Computed values

* fluorinated monoclinic ZrO2(-111), with 18.0 F per nm², reaction ZrH2* + 2 F* → Zr vacancy + ZrH2F2(g) at a top Zr atom (originally bonded to 6 F; already out on the surface, 6.4 Å from its lattice site), in a rebuilt form of the surface, 1.33 nm² cell: rev-vdW-DF2//r²SCAN+rVV10 (remark: not checked against measurements; includes a rearrangement of the surface; the surface has many rebuilt forms, and lower ones may exist; the surface is metastable, as it has a lower form) ΔE_des of the etch product 2.53 eV